crystal	system	method	ΔE_O* (metal/metalloid ion site) [eV]
huebnerite manganese tungsten oxide (0 1 0) surface	on: cation	r²SCAN+U	3.33